{"compound": "free pair of neutral fluorine and arsenic atoms", "system": "lowest electronic state found, unrestricted calculation", "method": "scalar-relativistic r2SCAN", "net number of unpaired spins (1 Å apart)": 2, "net number of unpaired spins (1.1 Å apart)": 2, "net number of unpaired spins (1.2 Å apart)": 2, "net number of unpaired spins (1.3 Å apart)": 2, "net number of unpaired spins (1.4 Å apart)": 2, "net number of unpaired spins (1.5 Å apart)": 2}
{"compound": "free pair of neutral calcium and xenon atoms", "system": "lowest electronic state found, unrestricted calculation", "method": "scalar-relativistic MP2", "remark": "unlike r2SCAN's", "net number of unpaired spins (1.2 Å apart)": 2, "net number of unpaired spins (1.3 Å apart)": 2}
{"compound": "neutral Ne atom interacting with a second neutral Ne atom in vacuum", "system": "lowest electronic state found, unrestricted calculation", "method": "scalar-relativistic r2SCAN", "net number of unpaired spins (2.6 Å apart)": 0.00}
{"compound": "an isolated pair of neutral K and Co atoms", "system": "lowest electronic state found, spin-unrestricted", "method": "scalar-relativistic LDA", "remark": "unlike r2SCAN's", "net number of unpaired spins (0.5 Å apart)": 0.00, "net number of unpaired spins (1.6 Å apart)": 0.00}
{"compound": "free pair of neutral neon and iridium atoms", "system": "lowest electronic state found, unrestricted calculation", "method": "scalar-relativistic r2SCAN", "net number of unpaired spins (1.3 Å apart)": 1, "net number of unpaired spins (1.4 Å apart)": 1, "net number of unpaired spins (1.5 Å apart)": 1, "net number of unpaired spins (1.6 Å apart)": 1, "net number of unpaired spins (1.8 Å apart)": 1, "net number of unpaired spins (2 Å apart)": 3}
{"compound": "free pair of neutral phosphorus and lead atoms", "system": "lowest electronic state found, unrestricted calculation", "method": "scalar-relativistic ωB97M-V", "remark": "unlike r2SCAN's", "net number of unpaired spins (0.3 Å apart)": 1, "net number of unpaired spins (0.45 Å apart)": 1, "net number of unpaired spins (0.5 Å apart)": 1}
{"compound": "free pair of neutral magnesium and lanthanum atoms", "system": "lowest electronic state found, unrestricted calculation", "method": "scalar-relativistic r2SCAN", "net number of unpaired spins (0.25 Å apart)": 3, "net number of unpaired spins (0.3 Å apart)": 3, "net number of unpaired spins (0.35 Å apart)": 3, "net number of unpaired spins (0.4 Å apart)": 3, "net number of unpaired spins (0.45 Å apart)": 1, "net number of unpaired spins (0.5 Å apart)": 1}
{"compound": "free pair of neutral silicon and copper atoms", "system": "lowest electronic state found, unrestricted calculation", "method": "scalar-relativistic r2SCAN", "net number of unpaired spins (0.5 Å apart)": 1, "net number of unpaired spins (0.6 Å apart)": 1, "net number of unpaired spins (0.7 Å apart)": 3, "net number of unpaired spins (0.8 Å apart)": 3, "net number of unpaired spins (0.9 Å apart)": 3, "net number of unpaired spins (1 Å apart)": 3}
{"compound": "an isolated pair of neutral Na and Br atoms", "system": "lowest electronic state found, spin-unrestricted", "method": "scalar-relativistic r2SCAN", "net number of unpaired spins (1.8 Å apart)": 0.00, "net number of unpaired spins (2 Å apart)": 0.00}
{"compound": "free pair of neutral titanium and gallium atoms", "system": "lowest electronic state found, unrestricted calculation", "method": "scalar-relativistic r2SCAN", "net number of unpaired spins (0.6 Å apart)": 3, "net number of unpaired spins (0.7 Å apart)": 3, "net number of unpaired spins (0.8 Å apart)": 3, "net number of unpaired spins (0.9 Å apart)": 3, "net number of unpaired spins (1 Å apart)": 3, "net number of unpaired spins (1.1 Å apart)": 1}
{"compound": "an isolated pair of neutral K and Se atoms", "system": "lowest electronic state found, spin-unrestricted", "method": "scalar-relativistic r2SCAN", "net number of unpaired spins (1.8 Å apart)": 1, "net number of unpaired spins (2 Å apart)": 1, "net number of unpaired spins (2.2 Å apart)": 1, "net number of unpaired spins (2.4 Å apart)": 1}
{"compound": "an isolated pair of neutral He and Xe atoms", "system": "lowest electronic state found, spin-unrestricted", "method": "scalar-relativistic r2SCAN", "net number of unpaired spins (0.125 Å apart)": 2, "net number of unpaired spins (0.15 Å apart)": 2, "net number of unpaired spins (0.25 Å apart)": 0.00, "net number of unpaired spins (0.3 Å apart)": 0.00, "net number of unpaired spins (0.35 Å apart)": 0.00, "net number of unpaired spins (0.6 Å apart)": 0.00}
{"compound": "free pair of neutral zinc and tungsten atoms", "system": "lowest electronic state found, unrestricted calculation", "method": "scalar-relativistic LDA", "remark": "unlike r2SCAN's", "net number of unpaired spins (1.3 Å apart)": 2}
{"compound": "free pair of neutral arsenic and molybdenum atoms", "system": "lowest electronic state found, unrestricted calculation", "method": "scalar-relativistic r2SCAN", "remark": "spin-contaminated, so the true ground state's may differ", "net number of unpaired spins (2.2 Å apart)": 3}
{"compound": "an isolated pair of neutral La and Hf atoms", "system": "lowest electronic state found, spin-unrestricted", "method": "scalar-relativistic Hartree-Fock", "remark": "unlike r2SCAN's", "net number of unpaired spins (0.7 Å apart)": 3, "net number of unpaired spins (0.8 Å apart)": 3, "net number of unpaired spins (1.6 Å apart)": 5, "net number of unpaired spins (1.8 Å apart)": 5, "net number of unpaired spins (2.4 Å apart)": 5}
{"compound": "free pair of neutral boron and arsenic atoms", "system": "lowest electronic state found, unrestricted calculation", "method": "scalar-relativistic LDA", "remark": "unlike r2SCAN's", "net number of unpaired spins (1.6 Å apart)": 0.00}
{"compound": "free pair of neutral helium and germanium atoms", "system": "lowest electronic state found, unrestricted calculation", "method": "scalar-relativistic r2SCAN", "net number of unpaired spins (1.3 Å apart)": 2, "net number of unpaired spins (1.4 Å apart)": 2, "net number of unpaired spins (1.5 Å apart)": 2, "net number of unpaired spins (1.6 Å apart)": 2, "net number of unpaired spins (1.8 Å apart)": 2, "net number of unpaired spins (2 Å apart)": 2}
{"compound": "free pair of neutral lithium and nitrogen atoms", "system": "lowest electronic state found, unrestricted calculation", "method": "scalar-relativistic r2SCAN", "net number of unpaired spins (0.25 Å apart)": 0.00, "net number of unpaired spins (0.3 Å apart)": 0.00, "net number of unpaired spins (0.35 Å apart)": 0.00, "net number of unpaired spins (0.4 Å apart)": 0.00, "net number of unpaired spins (0.45 Å apart)": 0.00, "net number of unpaired spins (0.5 Å apart)": 0.00}
{"compound": "an isolated pair of neutral Cl and Bi atoms", "system": "lowest electronic state found, spin-unrestricted", "method": "scalar-relativistic Hartree-Fock", "remark": "unlike r2SCAN's", "net number of unpaired spins (0.45 Å apart)": 2, "net number of unpaired spins (0.6 Å apart)": 4}
{"compound": "free pair of neutral calcium and scandium atoms", "system": "lowest electronic state found, unrestricted calculation", "method": "scalar-relativistic CCSD(T)", "remark": "unlike r2SCAN's", "net number of unpaired spins (0.3 Å apart)": 1, "net number of unpaired spins (1.8 Å apart)": 1, "net number of unpaired spins (2.4 Å apart)": 1, "net number of unpaired spins (2.6 Å apart)": 3}
{"compound": "neutral Na atom interacting with a second neutral Na atom in vacuum", "system": "lowest electronic state found, unrestricted calculation", "method": "scalar-relativistic r2SCAN", "net number of unpaired spins (0.4 Å apart)": 2, "net number of unpaired spins (0.45 Å apart)": 2, "net number of unpaired spins (0.5 Å apart)": 2, "net number of unpaired spins (0.6 Å apart)": 2, "net number of unpaired spins (0.7 Å apart)": 2, "net number of unpaired spins (0.8 Å apart)": 0.00}
{"compound": "free pair of neutral molybdenum and hafnium atoms", "system": "lowest electronic state found, unrestricted calculation", "method": "scalar-relativistic MP2", "remark": "less sure, as one determinant describes the pair poorly; unlike r2SCAN's", "net number of unpaired spins (1.8 Å apart)": 0.00, "net number of unpaired spins (2.2 Å apart)": 0.00}
{"compound": "free pair of neutral fluorine and rhenium atoms", "system": "lowest electronic state found, unrestricted calculation", "method": "scalar-relativistic CCSD(T)", "remark": "unlike r2SCAN's", "net number of unpaired spins (1.4 Å apart)": 0.00}
{"compound": "free pair of neutral chromium and tellurium atoms", "system": "lowest electronic state found, unrestricted calculation", "method": "scalar-relativistic r2SCAN", "net number of unpaired spins (0.9 Å apart)": 2, "net number of unpaired spins (1 Å apart)": 2, "net number of unpaired spins (1.1 Å apart)": 4, "net number of unpaired spins (1.2 Å apart)": 4, "net number of unpaired spins (1.3 Å apart)": 6, "net number of unpaired spins (1.4 Å apart)": 6}
{"compound": "free pair of neutral nickel and silver atoms", "system": "lowest electronic state found, unrestricted calculation", "method": "scalar-relativistic Hartree-Fock", "remark": "unlike r2SCAN's", "net number of unpaired spins (0.45 Å apart)": 3, "net number of unpaired spins (1.3 Å apart)": 3, "net number of unpaired spins (1.4 Å apart)": 3, "net number of unpaired spins (1.5 Å apart)": 3, "net number of unpaired spins (1.6 Å apart)": 3, "net number of unpaired spins (1.8 Å apart)": 3}
{"compound": "an isolated pair of neutral Co and Cs atoms", "system": "lowest electronic state found, spin-unrestricted", "method": "scalar-relativistic LDA", "remark": "unlike r2SCAN's", "net number of unpaired spins (0.4 Å apart)": 2, "net number of unpaired spins (0.5 Å apart)": 2, "net number of unpaired spins (0.6 Å apart)": 0.00, "net number of unpaired spins (1.8 Å apart)": 0.00}
{"compound": "free pair of neutral lithium and iodine atoms", "system": "lowest electronic state found, unrestricted calculation", "method": "scalar-relativistic r2SCAN", "remark": "spin-contaminated, so the true ground state's may differ", "net number of unpaired spins (0.15 Å apart)": 0.00}
{"compound": "free pair of neutral silver and rhenium atoms", "system": "lowest electronic state found, unrestricted calculation", "method": "scalar-relativistic r2SCAN", "net number of unpaired spins (1.5 Å apart)": 4, "net number of unpaired spins (1.6 Å apart)": 4, "net number of unpaired spins (1.8 Å apart)": 6, "net number of unpaired spins (2 Å apart)": 6, "net number of unpaired spins (2.2 Å apart)": 6, "net number of unpaired spins (2.4 Å apart)": 6}
{"compound": "neutral Xe atom interacting with a second neutral Xe atom in vacuum", "system": "lowest electronic state found, unrestricted calculation", "method": "scalar-relativistic CCSD(T)", "remark": "unlike r2SCAN's", "net number of unpaired spins (0.9 Å apart)": 0.00, "net number of unpaired spins (1.5 Å apart)": 0.00, "net number of unpaired spins (1.6 Å apart)": 0.00}
{"compound": "free pair of neutral hydrogen and scandium atoms", "system": "lowest electronic state found, unrestricted calculation", "method": "scalar-relativistic CCSD(T)", "remark": "unlike r2SCAN's", "net number of unpaired spins (0.3 Å apart)": 0.00, "net number of unpaired spins (0.35 Å apart)": 0.00, "net number of unpaired spins (1.4 Å apart)": 0.00}
{"compound": "free pair of neutral sulfur and potassium atoms", "system": "lowest electronic state found, unrestricted calculation", "method": "scalar-relativistic r2SCAN", "net number of unpaired spins (0.15 Å apart)": 3, "net number of unpaired spins (0.2 Å apart)": 3, "net number of unpaired spins (0.25 Å apart)": 3, "net number of unpaired spins (0.3 Å apart)": 3, "net number of unpaired spins (0.35 Å apart)": 1, "net number of unpaired spins (0.4 Å apart)": 1}
{"compound": "an isolated pair of neutral Zn and Hf atoms", "system": "lowest electronic state found, spin-unrestricted", "method": "scalar-relativistic MP2", "remark": "less sure, as one determinant describes the pair poorly; unlike r2SCAN's", "net number of unpaired spins (1.8 Å apart)": 2, "net number of unpaired spins (2 Å apart)": 2}